DFT-LDA run on AlTaNb2 (space group No. 123) finished: density of states within about 0.2 eV of the Fermi energy = 0.665 states/eV per atom, average Fermi velocity = 3.405 10⁵ m/s
r2SCAN-L run on Zn3Ni2Nb (space group No. 123) finished: density of states within about 0.2 eV of the Fermi energy = 0.519 states/eV per atom
OFR2 run on La2Pt2SiGe3 (space group Amm2), +3% uniaxial strain along [001], other dimensions held finished: density of states within about 0.2 eV of the Fermi energy = 0.372 states/eV per atom
DFT-LDA run on Ga3Fe5 (space group No. 65) finished: density of states within about 0.2 eV of the Fermi energy = 1.054 states/eV per atom, spin polarization around the Fermi energy = -52.30 %, max. atomic spin moment ms = 2.486 Bohr magnetons
GGA-PBEsol run on InLa2Si2 (space group No. 12) finished: density of states within about 0.2 eV of the Fermi energy = 0.475 states/eV per atom
GGA-PBEsol run on Ni2Co3Si5 (space group No. 12), in the Co3Pt2Si5 lattice finished: density of states within about 0.2 eV of the Fermi energy = 0.523 states/eV per atom
GGA-PBEsol run on NbTi3N (space group No. 221) finished: density of states within about 0.2 eV of the Fermi energy = 0.577 states/eV per atom, modulus of rigidity (Hill average) = 85.71 GPa, aggregate Young's modulus Y (VRH) = 222.7 GPa, C11 = 272.2 GPa, C12 = 140.7 GPa, C44 = 102.3 GPa
DFT-LDA run on Ni3S4 (space group C2/m), on the lattice of Ni3Se4 finished: density of states within about 0.2 eV of the Fermi energy = 0.639 states/eV per atom
LAK run on Al4IrRh3 (space group No. 123), at 2.5 GPa finished: density of states within about 0.2 eV of the Fermi energy = 0.247 states/eV per atom
DFT-LDA run on FeCo2PtN (space group P4/mmm), +2% biaxial strain in the (001) plane finished: density of states within about 0.2 eV of the Fermi energy = 1.046 states/eV per atom, spin polarization around the Fermi energy = -47.81 %, max. atomic spin moment ms = 2.301 Bohr magnetons, E(ε) − E(0) = 13.63 meV per atom, half-trace of the in-plane stress tensor (compression negative) = 9.876 GPa
WC run on Mg3NiMn2 (space group No. 123), in the Mn2NiAl3 lattice finished: density of states within about 0.2 eV of the Fermi energy = 0.583 states/eV per atom, spin polarization around the Fermi energy = -37.76 %, max. atomic spin moment ms = 2.642 Bohr magnetons
HSEsol run on TiHfCr (space group Imma) finished: density of states within about 0.2 eV of the Fermi energy = 0.943 states/eV per atom